DFT results

Within r2SCAN ΔSCF on r2SCAN+rVV10 geometries, a Hf atom (in C6H19GaHfN3O2; bonded to O and 3 N) of the adsorbed product of the step Ga-O-H* + Hf(NMe2)4 → Ga-O-Hf(NMe2)3* + HNMe2 (earlier: GaMe3 binds at O-H and loses Me as CH4, then H2O replaces the grafted group's Me with OH, releasing CH4 (twice)) on α-cristobalite SiO2(101) with 4.9 single silanols per nm² (coverage 0.61 per nm²) (remark: its lab check passed, but had no case like this; its calibration, in a metal, may not carry over; the product may have lower forms; less sure for a transition metal in a compound) is found to have a Hf 4f7/2 core-level binding energy (CLBE, from the surface's pre-adsorption vacuum level, aligned to one measured peak) of 20.82 eV. Within one-shot HSE06 on r2SCAN+rVV10 orbitals and geometries, a substrate-free ultrathin film of anatase-type TiO2 (parent space group I41/amd, (112) orientation, 6 cation layers) (with 1 HCl taken up on each face per 29 Å² cell) (remark: not checked against measurements) is found to have a surface formation energy (mean of both faces, relative to the crystal and free HCl at 0 K) of 0.3 J m-2 and a ΔE per adsorbed HCl with respect to the clean film (negative when adsorption is favored) of -0.989 eV. Within HSE06 on r2SCAN+rVV10 geometries, a slab model of the monoclinic Hf0.5Zr0.5O2 (111) surface (P21/c, free-standing, 3 cation layers) (Hf and Zr in alternate planes, in-plane lattice relaxed, with areas as cut, bare) (remark: not checked against measurements; the k-mesh can miss a band edge) is found to have an ionisation potential averaged over the two faces of 7.92 eV, a mean electron affinity of the two faces of 2.40 eV and a calculated band gap (counting any surface states) of 5.5 eV. The band of the symmetric Si-H stretch of SiH2 bonded to Ge and Si (one mode per cell) at the reacting site after the step Si2H6(g) → Si2H5* + H* (at neighbouring atoms of two dimers in one row (bare Ge and bare Ge)) on clean Ge(001)-(2×1) surface (2.6 nm² cell) was studied in rev-vdW-DF2 (remark: the product may have lower forms), where its mean bond distance of the stretching bonds equals 1.500 Å. yttrium-doped AlN, hexagonal BN-like polymorph with planarity enforced, 16.7% cation-site doping (clamped to the wurtzite phase's (0001) plane at +2% biaxial strain, one quasi-random Al40Y8N48 cell) was studied in r2SCAN+rVV10, where its average Bader charge per Al atom equals 2.51 e, its average Bader charge per Y atom equals 1.95 e and its average Bader charge per N atom equals -2.42 e. Within r2SCAN ΔSCF on r2SCAN+rVV10 geometries, an S atom (in F2S, which has no bond to the surface; bonded to 2 F) of reacted SF6 (split into F2S (with no bond to the surface) and 4 × F (on Ti)) on bare TiN (100) substrate (coverage 0.86 per nm²) (remark: its lab check passed, but had no case like this; other products may be lower; a charge-transfer final state, so the main line may lie higher) is found to have a S 2p3/2 core-level binding energy relative to E_F (calibrated against one experimental peak) of 164.82 eV. Within HISS, an O vacancy in the near-interface region of amorphous Al2O3 on (001)-oriented bixbyite In2O3 (0.1 Å into the amorphous Al2O3 from interface 1, at a site bonded to 2 Al + 2 In) (remark: one site in one model; a metastable level in HSE06; a nearby site is lower; a lower state of another sort isn't counted; includes a wider rearrangement of the stack; not converged with the cell's size; a lower structure may be missing; the same calculation in HSE06 missed its lab check) is found to have a +2/+1 transition level above the VBM of bixbyite In2O3 of 3.42 eV. Within r2SCAN with HSE06 band edges, the Ar interstitial (Ar_i) in B-tantalum pentoxide (in the growth that favours it most, with chemical potentials relative to the elements of 0 eV for Ar) (remark: a lower state may be missing; the guest may have taken a host atom's site; not checked against measurements) is found to have a ΔE_f(q = +3) with the Fermi energy at the VBM of 0.12 eV. near-interfacial O_i defect in an a-Al2O3/a-InGaZnO4 stack (2.3 Å into the amorphous InGaZnO4 from interface 1, bonded to 2 O at charge +2, bonded to 2 Ga + 1 Zn at charge -2) was studied in TASK (remark: one site in one model; includes a wider rearrangement of the stack; the defect moves or rebonds away from this site; not converged with the cell's size; the same calculation in HSE06 missed its lab check), where its effective correlation energy U (negative for negative-U behavior), charge state -1 equals -0.02 eV. A Zr atom (bonded to 4 Br, and to 3 O of the surface) of intact adsorbed ZrBr4 on hydroxylated α-Al2O3(0001) surface with 15.3 bridging OH groups per nm² (coverage 0.73 per nm²) was studied in r2SCAN+rVV10, where its distance from Zr to its nearest bonded Br neighbour equals 2.62 Å, its Zr-Br bond length (max) equals 2.72 Å, its shortest Zr(adsorbate)–O(surface) bond length equals 2.23 Å, its d_max(Zr–O_surf) equals 2.33 Å and its vertical distance above the highest heavy atom of the adsorbate-free surface equals 1.8 Å. Within ωB97M-V/SMD//B3LYP-D4, the TS2 structure on the W–O cleavage pathway of WO2(OH)-OWO2OH (a molecular model of WO3) reacting with H2SO4 in water (3 further explicit waters, etchant at 1 mol/L, its parts already together, a path on which the metal first binds the new group; at this point: W-O forms) is found to have a Wiberg bond index of the W–O bond to the leaving group of 0.68, a central W atomic charge (IAO) of 2.08 e, an IAO charge q(O) of the leaving atom of -0.79 e and a W-O Wiberg bond order (forming bond) of 0.04. Within harmonic transition-state theory on rev-vdW-DF2, the elementary step SiH2I* + * → SiHI* + H* on tetragonal MoSi2(112) with Si termination (remark: this method missed its lab check on barriers) is found to have a log10(k_f/s⁻¹) at 200 °C of 6.2, a log10(k_f/s⁻¹) at 300 °C of 7.3, a log10(k_f/s⁻¹) at 400 °C of 8.1 and a log10(k_rev/s⁻¹) at 300 °C, per site at unit coverages of 4.4. Within r2SCAN+rVV10, initially bare bixbyite In2O3(111), after replacing 6.8 O per nm² by S (1.78 nm² cell) is found to have a shift of the vacuum level from the unmodified surface, relative to the potential deep in the slab of 1.10 eV. Na hopping between interstitial positions in HfN (hafnium nitride) (Fm-3m, No. 225) was studied in RPBE on r2SCAN geometries (remark: not checked against measurements), where its 3D migration barrier equals 1.11 eV and its solution energy at the highest saddle point, relative to bulk Na equals 10.85 eV. Within ωB97M-V//ωB97X-D3(BJ), the dissociation of an isolated CHClBrI molecule into CClBrI and H⁻ upon capture of a free electron (remark: not checked against measurements) is found to have a reaction threshold energy from thermochemistry at 0 K of 3.17 eV. Tricarbonyl(trimethylenemethane)ruthenium adsorbed on a full inhibitor layer of bis(dimethylamino)dimethylsilane (bound by SiMe2(NMe2)2 + H* → SiC4H12N* + C2H7N; 2.0 per nm²), less one molecule per cell, on β-Si3N4(0001) with 6.0 OH and 6.0 NH per nm² (1.50 nm² cell) was studied in transition-state theory on optB88-vdW//r2SCAN+rVV10 (remark: not checked against measurements; the slab has a lower form; with estimated vibrations), where its Arrhenius desorption activation energy of the intact molecule at 250 °C equals 0.81 eV, its log10 of the molecular desorption rate constant in s⁻¹ at 150 °C equals 7.9, its log10 of the molecular desorption rate constant in s⁻¹ at 250 °C equals 9.8 and its log10 of the molecular desorption rate constant in s⁻¹ at 350 °C equals 11.0. the reaction Al(N(CH3)2)2* → Al(N(CH3)2)* + N(CH3)2* on Al-terminated Al3Ti(110) was studied in RPBE//rev-vdW-DF2 (remark: this method puts whole depositions too far uphill), where its energy change of the surface reaction, each species adsorbed on its own equals 0.62 eV. One impact of a neutral 35 eV Ar atom on m-HfO2(-111) fluorinated to 18.3 F atoms/nm² (incident along the normal, aimed at a point 0.1 Å from the middle of the widest gap between the top atoms, on a line that passes 1.73 Å from F 1.0 Å above the top and 1.85 Å from F 0.3 Å above the top, slab at 0 K, at the moment of the greatest force on the projectile) was studied in PBEsol on r2SCAN geometries (remark: not checked against measurements; one trajectory, not a mean), where its E_pot relative to the resting slab plus the isolated projectile equals 24.37 eV. Diffusion of the Si_Ti-V_Ti complex in Ti2CN (I41/amd, No. 141) (an ordered alloy) was studied in PBEsol on r2SCAN geometries (remark: the same calculation in r2SCAN missed its lab check), where its activation energy of diffusion at a fixed vacancy concentration equals 3.89 eV. Within CCSD(T)//ωB97X-D3(BJ), the dissociation of an isolated AlFBr2 molecule into AlBr2 and F⁻ upon capture of a free electron (remark: not checked against measurements) is found to have a reaction threshold energy from thermochemistry at 0 K of 3.26 eV. gaseous 2-C5F8⁻ (doublet, anion of: octafluoro-2-pentyne) was studied in ωB97X-D3(BJ), where its shortest C–F bond equals 1.340 Å, its maximum C–F bond length equals 1.382 Å, its shortest distance between two bonded carbon atoms equals 1.294 Å and its maximum C-C bond length equals 1.557 Å. Within harmonic transition-state theory on optB88-vdW//rev-vdW-DF2, SiH3Cl* dissociation to SiH2Cl* + H* over Si-precovered, Si-terminated CoSi2(111) (16.1 adatoms/nm²) (1.12 nm² cell) (remark: the same calculation in rev-vdW-DF2 missed its lab check on clean surfaces' barriers; DFT didn't follow the whole path) is found to have a log10(k_f/s⁻¹) at 200 °C of 5.5, a log10(k_f/s⁻¹) at 300 °C of 6.6, a log10(k_f/s⁻¹) at 400 °C of 7.3, a log10(k_rev/s⁻¹) at 300 °C, per site at unit coverages of 0.2 and a common logarithm of the reaction probability per molecule striking the surface from the gas at 300 °C of -5.5. one Zr atom on free-standing monolayer 1H-MoS2 with O in place of one S of the upper face (where it lands from above) was studied in r2SCAN+rVV10 (remark: this method missed its lab check), where its z coordinate relative to the sheet's mid-plane equals 2.29 Å. The band of the Si-H stretch of SiH bonded to three Si (2 modes per cell) at the reacting site before the step Si-H* + MoO2Cl2 → Si-MoO2Cl* + HCl on Si(100)-(2×1), with one H on each dimer atom (1.2 nm² cell) was studied in PBEsol (remark: not checked against measurements), where its absolute IR intensity A per cell (E-field perpendicular to the surface) equals 28 km/mol. Within a collision-limit estimate on ωB97M-V//PBE0-D3(BJ) with Lindemann falloff, the gas-phase reaction Al(N(CH3)2)F2 → Al(CH3N)F2 + CH3 (remark: not checked against measurements) is found to have a log10 of the upper-bound first-order rate constant (s⁻¹) at 300 °C under 100 Pa of N2 of -14.2. the aqueous oxidation of the Si-Si bond of SiH2(SiH3)-SiH3 (a cluster model of silicon) by H2O2 (3 further explicit waters, etchant at 1 mol/L, multistep oxidation) was studied in r2SCAN-D4/SMD//B3LYP-D4 (remark: this method missed its lab check; the change with temperature is unreliable), where its decadic logarithm of the Eyring–Polanyi rate per bond in s⁻¹ at 80 °C with etchant at 1 mol dm⁻³ equals -2.8. Within HSE06 on r2SCAN geometries, an O atom (bonded to 1 In, 1 Ga and 2 Zn; 2.92 Å from the defect) at interstitial H (charge -1; as a hydroxyl; nearest metals Ga at 2.4 Å, Ga at 2.4 Å, Zn at 2.5 Å, In at 3.1 Å and In at 3.2 Å) in InGaZnO4 (amorphous, quench rate = 3 K/ps) (remark: such values missed their lab check; a learned potential made the glass; metals trap two of the electrons, and in HSE06 such forms are almost never as stable as charge +1; includes a lasting rearrangement of the glass) is found to have a ¹⁷O quadrupolar coupling constant C_Q of -2.77 MHz. h-BN (monolayer, free-standing), defect: In_N was studied in HSE06 (remark: a further charge may be stable), where its lowest-energy charge state for a mid-gap Fermi level equals 0.00 e, its stable charge state, max. equals 1 e and its minimum stable defect charge q_min equals -1 e. Within ωB97M-V//ωB97X-D3(BJ), the gas-phase dissociative electron attachment e⁻ + AlH3(PMe3) → AlH2(PMe3)⁻ + H (remark: not checked against measurements) is found to have a reaction threshold energy from thermochemistry at 0 K of 3.07 eV. Within r2SCAN+rVV10, a free-standing (001) film of 6 cation layers cut from antipolar orthorhombic (Pbca) ZrO2 (indexed on a 10.1 × 5.3 × 5.1 Å cell, with 2 H2O taken up on each face per 53 Å² cell) (remark: not checked against measurements) is found to have an average bond length d_avg in cation layer 1 from the surface (mean of both sides of the slab) of 2.096 Å, an average bond length d_avg in cation layer 2 from the surface (mean of both sides of the slab) of 2.151 Å and an average bond length d_avg in cation layer 3 from the surface (mean of both sides of the slab) of 2.151 Å. dissociative ionization of gas-phase MoCl2(CO)2 by electron impact to give MoCl(CO)2⁺ + Cl + 2e⁻ was studied in r2SCAN-D4//ωB97X-D3(BJ) (remark: not checked against measurements; a ground state's spin is unsure), where its reaction threshold energy from thermochemistry at 0 K equals 12.11 eV. An O atom (neighbours Ga at 1.88 Å (which has 4 O), Ga at 1.94 Å (5 O), In at 2.12 Å (5 O); 2.93 Å from the defect) at an O vacancy (charge 0; the missing O was bonded to 3 In and 1 Ga; nearest metals Ga at 1.6 Å, In at 1.9 Å, In at 2.4 Å, In at 2.5 Å and In at 3.7 Å) in amorphous In-Ga oxide (In:Ga = 3:1) was studied in r²SCAN (remark: such values missed their lab check; a learned potential made the glass), where its ¹⁷O quadrupolar coupling constant C_Q equals 6.53 MHz and its quadrupole asymmetry parameter η equals 0.37.